First-principles data

- diamond cubic elemental silicon, bismuth–silicon complex (Bi_{Si}–Si_{i}), total magnetic moment 0 μB for q = +3 and 1 μB for q = +2: DFT (r2SCAN) (remark: one charge is never the lowest (negative U); the pair isn't bound at some charges) generalised configuration coordinate offset ΔQ between the +3 and +2 charge states 2.83 amu^½ Å, maximum atomic displacement between charge states +3 and +2 0.46 angstrom
- amorphous In-Ga-O with In:Ga = 1:5, metal with a share of the trapped electrons at an O vacancy holding one H (charge -1; with two electrons trapped on metals): DFT (r2SCAN) (remark: such values missed their lab check; a learned potential made the glass; some sites may ionize in a larger cell; some sites aren't minima in HSE06; some sites include a lasting rearrangement of the glass; most sites are probably less stable than at charge +1) mean ⁷¹Ga NQCC magnitude C_Q, averaged over the 6 sites bonded to 4 O 17.7 MHz
- adsorbate-free Cu(111), C atom (bonded to 3 H and N; one of 6 alike) of intact adsorbed Sb(NMe2)3, coverage 1.14 × 10¹⁴ cm⁻²: r²SCAN ΔSCF on r²SCAN+rVV10 geometries (remark: not checked against measurements) core-level C 1s binding-energy shift (relative to C bonded to 3 H and N in gaseous Sb(NMe2)3, after adding the adsorbate-free surface's work function) -1.10 eV, initial-state part of the C 1s shift (relative to C bonded to 3 H and N in gaseous Sb(NMe2)3, after adding the adsorbate-free surface's work function) 1.08 eV, final-state (screening) part of the C 1s shift (relative to C bonded to 3 H and N in gaseous Sb(NMe2)3, after adding the adsorbate-free surface's work function) -2.18 eV
- O vacancy near the interface of orthorhombic HfO2(100) on amorphous SiO2, 0.7 Å into the orthorhombic HfO2 from interface 1, total charge +2, reaction: H in the O vacancy + H on a nearby anion → the vacancy + H2: DFT (r2SCAN) (remark: one path at one site in one model; only H's modes are counted; not checked against measurements) change in forward barrier height due to zero-point energy, for hydrogen -0.118 eV, zero-point energy correction to the forward activation energy, with deuterium -0.083 eV, zero-point energy correction to the reverse barrier for hydrogen -0.065 eV, zero-point vibrational energy correction to the reverse activation barrier, deuterium isotope -0.046 eV, reaction-energy shift from zero-point motion for ¹H -0.053 eV, ΔE_ZPE (reaction, D) -0.037 eV
- 4H-carborundum, magnesium–oxygen complex (Mg_{Si}–O_{i}), 4H polytype, charge -1, Cs symmetry, atom: the defect's O, with 1 C, 1 Si and 1 Mg as neighbours: DFT (r2SCAN) Einstein frequency along the stiffest axis (all other atoms fixed) 994 cm⁻¹, Einstein-oscillator wavenumber ν̃_E for one atom vibrating along its second-stiffest axis in an otherwise rigid lattice 640 cm⁻¹, Einstein wavenumber along the softest principal axis (all other atoms fixed) 278 cm⁻¹
- amorphous 1:4:1 indium-gallium-zinc oxide, O atom (neighbours Ga at 1.79 Å (which has 4 O), Ga at 1.84 Å (5 O), Ga at 2.08 Å (6 O)), quenched structure 1, no defects, broadening of 1 eV, energy axis shifted so the ZnO peak matches experiment: LAK with a full core hole on r²SCAN geometries (remark: not checked against measurements; a learned potential made the glass) peak absorption cross section at the oxygen K edge (1st peak out of 3) 0.98 Mb, O K-edge XAS intensity at the top of peak 2 of 3 (as a cross section) 1.00 Mb, σ_abs at the 3rd of 3 O K-edge peaks 0.52 Mb
- monoclinic HfO2 in P21/c, W on Hf's site: DFT (r2SCAN) Bader charge of the W atom in charge state -3 1.30 e, Bader charge of the W atom in charge state -4 1.01 e
- Re in P63/mmc, cleavage on the (10-11) plane, cut between atomic planes 1.75 Å apart, reconstructed in a cell of 5.24 × 5.51 Å at 105°: RPBE on rescaled r²SCAN geometries (remark: not checked against measurements; in r2SCAN the structure is unstable, or nearly so, even before it's strained) relaxed W_sep (two-surface total, lowest-energy r2SCAN geometry found) 6.19 J/m2